First-principles data

At the r²SCAN on HSE06 geometries level, the V_O-B_Mg associate in MgO (magnesium oxide) (Fm3̄m, #225) (charge +2, spin 1/2, about Cs symmetry) shows a N↑ − N↓ summed over all B atoms of 0.02 electrons, a N↑ − N↓ summed over all Mg atoms of 0.72 electrons and a N↑ − N↓ summed over all O atoms of 0.26 electrons.

According to r²SCAN on HSE06 geometries, the Mg_B-Mg_B associate in h-boron nitride (P6₃/mmc, #194) (at the measured lattice, charge -1, spin 1/2, about C1 symmetry) (remark: this charge is never the stable one) has a N↑ − N↓ summed over all B atoms of 0.01 electrons, a N↑ − N↓ summed over all Mg atoms of 0.01 electrons and a N↑ − N↓ summed over all N atoms of 0.98 electrons.